First-principles data

clean ruthenium (0001) surface, ordered monolayer of the sulfonic acid C12H26O3S (R-SO3H → RSO3* + ½ H2, R = dodecyl), coverage 3.17 molecules nm⁻², 1 per surface cell by optB88-vdW on rev-vdW-DF2 geometries (remark: this kind of calculation missed its lab check; such changes were mostly too negative; noisy by about 0.05 eV) -> work function change upon coating -2.45 eV
low-density amorphous structure of InGaZnO₄ at 5.24 grams per cubic centimetre, In atom (with a share of the trapped electrons; neighbours O at 2.12, 2.29 and 2.41 Å; nearest metal Ga at 3.07 Å; 4.04 Å from the defect) at interstitial H (charge -1; as a hydroxyl; nearest metals Ga at 2.4 Å, Zn at 2.5 Å, Ga at 3.1 Å, Ga at 3.6 Å and Zn at 3.6 Å) by HSE06 ΔSCF on r2SCAN geometries (remark: not checked against measurements; a learned potential made the glass; it may ionize in a larger cell; metals trap two of the electrons, and in HSE06 such forms are almost never as stable as charge +1; includes a lasting rearrangement of the glass; without the cell's charged background, about 0.2 eV higher per unit of positive charge) -> ΔE_B(In 3d) with respect to the pristine-film In average -0.71 eV
pristine Pt(111), reaction [C6H6N]H* + Hf(NMe2)4 → [C6H6N]Hf(NMe2)3* + HNMe2 (Hf(NMe2)4 = tetrakis(dimethylamido)hafnium) at a full inhibitor layer of aniline (bound by aniline → aniline*; 1.8 per nm²), A = 1.67 nm² per cell by r2SCAN+rVV10 -> reacting H-N distance at the transition state (shorter of two) 1.25 Å, longer reacting H-N distance at the transition state 1.35 Å, reacting Hf-N distance at the transition state (shorter of two) 2.18 Å, longer reacting Hf-N distance at the transition state 2.56 Å
Si(100)-(2×1), with one H on each dimer atom, reaction Si-H* + MoCl5 → Si-Cl* + MoHCl4, 1.18 nm² cell by r2SCAN+rVV10 -> d_TS(Si–Cl) of the bond formed in the reaction 2.50 Å, d_TS(Mo–H) of the bond formed in the reaction 1.89 Å, d_TS(Si–H) of the bond cleaved in the reaction 1.65 Å, lower limit of the transition-state imaginary frequency 73 cm-1
NiF₂(H₂O)₄⁺ (aq), octahedral, S = 1/2 by B3LYP-D4/C-PCM with no outer waters -> O-H bond distance (most positive H) 0.974 Å, E_ZPE 277.4 kJ mol⁻¹, CN of Ni 6
bare RuAl(110), surface Ru atom (bonded to H, 6 Al and 4 Ru; level with the adsorbate-free surface's top heavy atom) beside reacted Si(OEt)4 (split into C6H15O3Si (on Al and Ru) and C2H5O (on Al and Ru)), coverage 1.00 per nm² by r2SCAN on r2SCAN+rVV10 geometries (remark: other products may be lower) -> ground-state Bader charge of Ru -1.68 e, net Bader charge of the core-ionized ruthenium atom, core-hole charge included -1.52 e
Co3 cluster on Cu(100), most stable structure located, not reacted with the substrate by r2SCAN+rVV10 (remark: this method missed its lab check) -> cluster binding energy per atom vs. separated adatoms on the surface (positive = bound) 0.33 eV, ΔE for detaching one adatom to infinite separation on the surface 0.56 eV, average energy per atom needed to remove all atoms of the cluster from the surface to vacuum as free atoms 3.74 eV
ionizing collision of an electron with a free WO₂H molecule producing WO₂ + H⁺ + 2e by ωB97M-V//ωB97X-D3(BJ) (remark: not checked against measurements; spin-contaminated) -> thermochemical threshold at 0 K 16.78 eV
Al8Mo3 (C2/m), interstitial N, cell with β = 101° by PBEsol + defect scattering theory (remark: not checked against measurements; only the initial slope, as a whole at.% may add far less; may not be converged with the cell's size) -> Δρ_0,avg/c in the dilute limit 6110 μΩ cm per at.%
the gas-phase silylation SnCl4 + SiHCl3 → Sn(SiCl3)Cl3 + HCl by CCSD(T)//ωB97X-D3(BJ) (remark: not checked against measurements) -> enthalpy of reaction at 298 K 51.1 kJ mol⁻¹
bare Ir(111), Xe atom (bonded to Ir of the surface) of reacted XeF2 (split into Xe (on Ir) and 2 × F (on Ir)), coverage 0.98 per nm² by r2SCAN on r2SCAN+rVV10 geometries (remark: other products may be lower) -> ground-state Bader charge of Xe 0.14 e, net Bader charge of the core-ionized xenon atom, core-hole charge included 0.85 e, increase in the adsorbate's Bader electron population with the core hole (an overestimate of the charge transfer) 0.39
gaseous c-C4H2F4, name: 3,3,4,4-tetrafluorocyclobutene by PBE0-D3(BJ)//ωB97X-D3(BJ) (remark: not checked against measurements) -> adiabatic ionization energy (rearranged cation) 10.23 eV, VDE (anion) 0.95 eV
the gas-phase reaction Te(iPr)2 + H2O → Te(iPr)(OH) + C3H8 by ωB97M(2)//PBE0-D3(BJ) (remark: not checked against measurements) -> reaction enthalpy at 298 K 26.0 kJ mol⁻¹
the gas-phase dissociation Hf(iPr)(OMe)3⁺ → Hf(OMe)3 + iPr⁺ by ωB97M-V//ωB97X-D3(BJ) (remark: not checked against measurements) -> D(0 K) 2.94 eV
amorphous mixed oxide of indium, gallium and zinc in the atomic proportions 2:1:2, In atom (neighbours O at 2.06, 2.09, 2.12, 2.17 and 2.29 Å; nearest metal In at 3.00 Å; 2.29 Å from the defect) at an O vacancy (charge +1; the missing O was bonded to 2 In and 2 Zn; nearest metals In at 2.3 Å, In at 2.3 Å, Zn at 2.7 Å, Zn at 3.1 Å and In at 3.7 Å) by LAK on r2SCAN geometries (remark: not checked against measurements; a learned potential made the glass; it may ionize in a larger cell; the isotropic part lacks core polarization; this form is never the stable one in HSE06) -> a_iso(¹¹⁵In) 204 MHz, smallest-magnitude principal value of the ¹¹⁵In hyperfine tensor 199 MHz, ¹¹⁵In HFCC (intermediate-magnitude principal component) 200 MHz, largest-magnitude principal value of the ¹¹⁵In hyperfine tensor 214 MHz
MoO(C₆H₆)* fragmentation step giving MoO* + C₆H₆* on an Mo(321) slab by optB88-vdW//rev-vdW-DF2 (remark: this method puts whole depositions too far uphill) -> reaction energy E_rxn, non-interacting separate adsorbates 0.15 eV
wurtzite aluminum nitride (P6₃mc, No. 186), aluminum antisite on the nitrogen site (AlN), charge -1, spin 1/2, about Cs symmetry, nucleus: N with 4 Al at 1.86 to 1.91 Å, 3.15 Å from the atom with the most spin, mean of 2 alike by PBEsol on HSE06 geometries (remark: the sign means little, as η is near 1) -> ¹⁴N quadrupole coupling constant e²qQ/h 0.38 MHz
gaseous MoMeCl5 by PBE0-D3(BJ) -> permanent electric dipole moment 1.97 D, ε_HOMO -8.02 eV, calculated HOMO-LUMO energy gap 2.84 eV, vibrational zero-point energy 114.7 kJ mol⁻¹, entropy at 298 K and standard pressure 436 J/(mol K), harmonic wavenumber of the most intense infrared absorption 408 cm-1
gas-phase reaction ScCl2(OtBu) → ScCl2 + OtBu by a collision-limit estimate on CCSD(T)//PBE0-D3(BJ) (remark: not checked against measurements) -> upper-limit estimate of log10(k_∞ / s⁻¹) at T = 200 °C -38.8, upper-limit estimate of log10(k_∞ / s⁻¹) at T = 300 °C -28.8, upper-limit estimate of log10(k_∞ / s⁻¹) at T = 400 °C -21.8
BN (F-43m), Y on B's site by hybrid DFT (HSE06) -> d_min(Y–N), q = +1 1.93 Å, displacement of Y from the lattice site in charge state +1 0.25 Å, d_min(Y–N), q = 0 1.94 Å, displacement of Y from the lattice site in charge state 0 0.04 Å
clean NiSi(010) (Pnma setting, b the shortest axis), Cl atom (bonded to Si of the surface) of reacted SiMe3Cl (split into C3H9Si (on Si) and Cl (on Si)), 0.89 nm⁻² coverage by r2SCAN ΔSCF on r2SCAN+rVV10 geometries (remark: not checked against measurements; the thin slab distorts; the surface is metastable, as it has a lower form; other products may be lower) -> core-level Cl 2p3/2 binding-energy shift (relative to Cl bonded to Si in gaseous SiMe3Cl, after adding the adsorbate-free surface's work function) -1.91 eV, initial-state part of the Cl 2p3/2 shift (relative to Cl bonded to Si in gaseous SiMe3Cl, after adding the adsorbate-free surface's work function) 0.74 eV, final-state (screening) part of the Cl 2p3/2 shift (relative to Cl bonded to Si in gaseous SiMe3Cl, after adding the adsorbate-free surface's work function) -2.65 eV
aqueous Si-Si bond oxidation reaction Si(OH)₃-SiH₃ + H₂O₂ (cluster model of silicon), etchant conc. 1 M, multistep oxidation, 0 extra explicit H2O by DLPNO-CCSD(T)/CBS//B3LYP-D4 plus ωB97M-V/SMD solvation (remark: this method missed its lab check) -> ΔG(separated reactants → reactant complex) at 25 °C 21.0 kJ mol⁻¹, Gibbs free energy of the first transition state (Si-O bond formation and H transfer) relative to the separated reactants at 25 °C 131.2 kJ mol⁻¹, ΔG_IM relative to the sum of the isolated reactants (adduct intermediate, T = 25 °C) 79.6 kJ mol⁻¹, ΔG(TS2) vs. separated reactants (Si–O formation, Si–Si and O–O scission, H transfer, 25 °C) 95.3 kJ mol⁻¹, G(product complex) − G(separated reactants) at 25 °C -547.7 kJ mol⁻¹
trimethyl(pyrrolidino)silane adsorbed on α-cristobalite SiO2(101) with 2.4 OSiMe3 and 2.4 OH per nm², coverage 0.61 per nm², intact by HSE06-D3//r2SCAN+rVV10 (remark: not checked against measurements; distant slab atoms move, so it may depend on the cell's size; one of several forms of this termination) -> adsorption energy E_ads (negative = exothermic) -0.69 eV
Nb at the Mo(110)/TiN(111) coincidence interface with Ti-terminated TiN, A = 0.98 nm² per solute, coincidence lattice of 14:13 surface meshes, azimuthal rotation 0.8°, TiN strained by 0.2% and -2.7% by RPBE (remark: the same calculation in r2SCAN missed its lab check; an idealized interface, with no sites tried inside the TiN) -> ΔW_sep per solute atom (Rice-Wang), solute on the Mo fracture surface, negative for embrittlement -0.23 eV